Relaxed structures from a DFT study of Y on Al's site in AlN (P63mc)

They can include metastable forms and reference structures, such as a clean host or a free molecule. Learned potentials proposed many of the starting structures, and made any amorphous part.

A periodic cell (Al79N80Y, charge +1, net moment 1 μB), relaxed in HSE06:
160
Lattice="-12.4285 0 0 6.2142 -5.3817 9.9579 -1.5536 13.4542 0" pbc="T T T"
Al -12.422 1.797 0.005
Al -6.211 1.794 0.001
Al -3.098 1.793 0.009
Al -10.873 4.484 0.009
Al -7.771 4.467 0.001
Al -4.647 4.468 0.004
Al -1.549 4.482 0.012
Al -12.427 7.171 0.001
Al -3.096 12.568 0.007
N -6.205 6.947 1.829
N -4.464 9.972 1.83
N -8.139 10.08 1.756
N -10.876 -0.89 1.899
N -7.805 -0.857 1.886
N -4.656 -0.919 1.899
N -1.519 -0.859 1.903
N -9.335 1.792 1.901
N -6.208 1.777 1.902
N -3.094 1.781 1.911
N 0.011 1.808 1.908
N -7.783 4.43 1.901
N -4.633 4.434 1.903
N -10.871 4.486 1.91
N -1.547 4.481 1.913
N -9.301 7.178 1.901
N -3.103 7.173 1.905
N 0.009 7.171 1.908
N -10.912 9.88 1.884
N -1.515 9.87 1.895
Y -6.301 9.017 2.356
Al -10.88 0.898 2.496
Al -7.782 0.932 2.493
Al -4.648 0.9 2.49
Al -1.53 0.914 2.501
Al -9.336 3.571 2.5
Al -6.206 3.571 2.487
Al -3.087 3.568 2.503
Al 0.006 3.591 2.502
Al -7.776 6.197 2.493
Al -4.631 6.213 2.489
Al -10.874 6.265 2.497
Al -1.548 6.27 2.498
Al -9.462 8.932 2.526
Al -3.047 8.974 2.492
Al -0.013 8.959 2.498
Al -10.893 11.675 2.491
Al -4.6 11.708 2.496
Al -1.543 11.663 2.488
Al -7.814 11.808 2.524
N -9.315 -1.797 4.387
N -6.213 -1.798 4.392
N -3.1 -1.795 4.392
N 0.006 -1.799 4.388
N -7.765 0.894 4.388
N -4.658 0.887 4.387
N -1.542 0.898 4.403
N 1.554 0.895 4.399
N -9.324 3.584 4.401
N -6.211 3.58 4.387
N -3.098 3.583 4.407
N 0.004 3.589 4.407
N -7.761 6.272 4.389
N -4.66 6.274 4.389
N -1.549 6.276 4.403
N 1.564 6.277 4.397
N -9.315 8.97 4.393
N -3.101 8.972 4.391
N 0.009 8.969 4.391
N -6.22 8.973 4.547
Al -7.775 -0.892 4.995
Al -4.649 -0.899 4.992
Al -1.542 -0.899 4.984
Al 1.555 -0.901 4.98
Al -9.319 1.789 4.981
Al -6.21 1.788 4.98
Al -3.104 1.783 4.976
Al 0.007 1.796 4.995
Al -7.763 4.474 4.98
Al -4.661 4.478 4.975
Al -1.547 4.481 4.994
Al 1.556 4.481 4.994
Al -9.309 7.166 4.99
Al -6.21 7.155 5.021
Al -3.11 7.177 4.975
Al 0.007 7.176 4.977
Al -4.642 9.873 5.022
Al -1.547 9.867 4.986
Al 1.55 9.872 4.997
Al -7.781 9.876 5.052
N -6.228 -3.577 6.923
N -3.093 -3.58 6.908
N 0.007 -3.59 6.884
N 3.113 -3.59 6.886
N -7.764 -0.898 6.885
N -4.66 -0.903 6.885
N -1.548 -0.904 6.879
N 1.56 -0.907 6.877
N -6.211 1.788 6.878
N -3.11 1.78 6.871
N 0.006 1.797 6.908
N 3.116 1.786 6.874
N -7.765 4.482 6.875
N -4.666 4.484 6.872
N -1.548 4.482 6.917
N 1.553 4.482 6.905
N -9.311 7.179 6.882
N -6.214 7.159 6.909
N -3.115 7.182 6.873
N 0.008 7.183 6.871
Al -3.128 3.571 7.432
Al -1.553 6.306 7.433
Al -6.214 -1.786 7.495
Al -3.103 -1.791 7.482
Al 0.005 -1.797 7.472
Al 3.113 -1.797 7.477
Al -7.763 0.894 7.474
Al -4.663 0.89 7.472
Al -1.559 0.885 7.457
Al 1.57 0.883 7.459
Al -6.216 3.581 7.462
Al 0.009 3.583 7.495
Al 3.121 3.576 7.456
Al -7.767 6.27 7.481
Al -4.658 6.274 7.471
Al 1.56 6.291 7.459
Al -6.211 8.968 7.463
Al -3.101 8.975 7.476
Al 0.005 8.974 7.474
Al 3.105 8.968 7.492
N 1.579 0.877 9.35
N -3.142 3.571 9.33
N 3.128 3.572 9.347
N -1.559 6.32 9.331
N -4.661 -4.486 9.369
N -1.553 -4.473 9.372
N 1.56 -4.481 9.375
N 4.665 -4.481 9.381
N -6.211 -1.789 9.385
N -3.112 -1.794 9.375
N 0.005 -1.795 9.373
N 3.119 -1.801 9.373
N -4.661 0.893 9.374
N -1.57 0.878 9.351
N 4.667 0.891 9.375
N -6.217 3.579 9.36
N -7.77 6.273 9.378
N -4.658 6.277 9.371
N 1.56 6.302 9.351
N -0.01 3.593 9.476
Al -1.626 4.527 9.784
Al 0.007 1.71 9.915
Al -3.108 1.784 9.943
Al -4.681 4.484 9.936
Al 1.625 4.52 9.916
Al -3.12 7.197 9.941
Al 0.007 7.182 9.944
Al -3.114 -3.586 9.956
Al 3.116 1.786 9.956
Al 4.67 4.48 9.955
Al -6.217 7.179 9.955

A periodic cell (Al79N80Y), relaxed in HSE06:
160
Lattice="-12.4285 0 0 6.2142 -5.3817 9.9579 -1.5536 13.4542 0" pbc="T T T"
Al -6.217 1.795 0.001
Al -3.107 1.793 0.003
Al -10.88 4.491 0.006
Al -7.778 4.473 0
Al -1.558 4.486 0.003
Al -9.33 12.571 0.003
Al -3.105 12.57 0.004
N -6.217 6.898 1.803
N -8.001 10.005 1.806
N -4.433 10.004 1.806
N -10.881 -0.886 1.896
N -4.663 -0.907 1.897
N -7.806 -0.846 1.898
N -1.52 -0.847 1.901
N -9.343 1.796 1.898
N -6.216 1.785 1.899
N -3.102 1.782 1.904
N 0.005 1.815 1.9
N -7.796 4.426 1.898
N -4.636 4.425 1.895
N -10.88 4.495 1.905
N -1.557 4.486 1.904
N -9.315 7.181 1.9
N -3.119 7.179 1.899
N -0.004 7.173 1.902
N -10.924 9.873 1.894
N -1.512 9.871 1.894
Y -6.218 8.966 2.413
Al -10.885 0.9 2.488
Al -7.787 0.923 2.487
Al -4.662 0.894 2.485
Al -1.536 0.921 2.494
Al -9.347 3.573 2.494
Al -6.216 3.573 2.482
Al -3.093 3.565 2.495
Al 0 3.599 2.493
Al -7.791 6.202 2.479
Al -4.644 6.2 2.478
Al -10.877 6.282 2.491
Al -1.559 6.277 2.49
Al -9.391 8.991 2.481
Al -3.044 8.989 2.481
Al -0.004 8.966 2.494
Al -10.888 11.669 2.48
Al -7.824 11.718 2.482
Al -4.61 11.717 2.482
Al -1.547 11.665 2.48
N -9.325 -1.792 4.384
N -6.222 -1.792 4.388
N -3.107 -1.793 4.387
N -0.003 -1.796 4.384
N -7.773 0.904 4.387
N -4.665 0.894 4.385
N -1.55 0.904 4.397
N 1.545 0.899 4.393
N -9.333 3.589 4.396
N -6.217 3.586 4.384
N -3.105 3.586 4.396
N -0.003 3.594 4.396
N -7.767 6.277 4.384
N -4.668 6.276 4.383
N -1.56 6.279 4.392
N 1.553 6.282 4.393
N -9.324 8.976 4.386
N -3.112 8.975 4.387
N -0.004 8.97 4.392
N -6.218 8.971 4.611
Al -7.776 -0.89 4.977
Al -4.665 -0.899 4.977
Al -1.551 -0.895 4.975
Al 1.549 -0.899 4.972
Al -9.326 1.793 4.974
Al -6.217 1.793 4.975
Al -3.112 1.79 4.974
Al -0.001 1.803 4.989
Al -7.771 4.481 4.974
Al -4.664 4.481 4.975
Al -1.554 4.485 4.988
Al 1.547 4.488 4.988
Al -9.318 7.181 4.973
Al -6.218 7.151 5.039
Al -3.117 7.179 4.973
Al -0.004 7.179 4.974
Al -7.792 9.883 5.039
Al -4.644 9.881 5.038
Al -1.554 9.869 4.981
Al 1.547 9.87 4.98
N -6.238 -3.571 6.922
N -3.091 -3.573 6.921
N -0.001 -3.587 6.88
N 3.103 -3.588 6.878
N -7.772 -0.892 6.877
N -4.665 -0.898 6.879
N -1.555 -0.899 6.872
N 1.551 -0.904 6.87
N -6.217 1.793 6.874
N -3.116 1.789 6.867
N -0.002 1.801 6.898
N 3.107 1.79 6.867
N -7.769 4.484 6.87
N -4.665 4.485 6.87
N -1.552 4.484 6.896
N 1.546 4.486 6.896
N -9.316 7.182 6.872
N -6.218 7.151 6.923
N -3.118 7.181 6.872
N -0.003 7.183 6.867
Al -6.219 8.971 7.449
Al -6.221 -1.781 7.485
Al -3.109 -1.783 7.482
Al -0.003 -1.794 7.467
Al 3.106 -1.795 7.466
Al -7.77 0.899 7.466
Al -4.667 0.897 7.466
Al -1.566 0.892 7.451
Al 1.561 0.888 7.451
Al -6.218 3.587 7.462
Al -3.12 3.58 7.45
Al -0.003 3.591 7.504
Al 3.113 3.581 7.45
Al -7.778 6.271 7.482
Al -4.658 6.271 7.482
Al -1.559 6.294 7.451
Al 1.552 6.295 7.451
Al -3.103 8.972 7.482
Al -0.002 8.973 7.467
Al 3.097 8.972 7.483
N -1.58 0.878 9.339
N 1.574 0.876 9.338
N -3.135 3.577 9.338
N 3.127 3.576 9.338
N -1.561 6.311 9.338
N 1.555 6.311 9.339
N -4.667 -4.483 9.362
N -1.557 -4.476 9.375
N 1.552 -4.478 9.369
N 4.658 -4.478 9.374
N -6.217 -1.783 9.379
N -3.119 -1.79 9.374
N -0.004 -1.793 9.368
N 3.112 -1.8 9.364
N -4.667 0.899 9.368
N 4.66 0.896 9.368
N -6.218 3.585 9.357
N -7.777 6.276 9.377
N -4.66 6.277 9.377
N -0.003 3.588 9.452
Al -0.003 1.717 9.908
Al -3.112 1.794 9.948
Al 3.105 1.792 9.947
Al -1.621 4.525 9.909
Al 1.614 4.524 9.909
Al -0.003 7.18 9.948
Al -6.214 -3.581 9.953
Al -3.119 -3.586 9.953
Al 1.559 -0.911 9.953
Al -6.218 1.795 9.956
Al -4.674 4.483 9.956
Al 4.666 4.482 9.956
Al -6.219 7.18 9.952
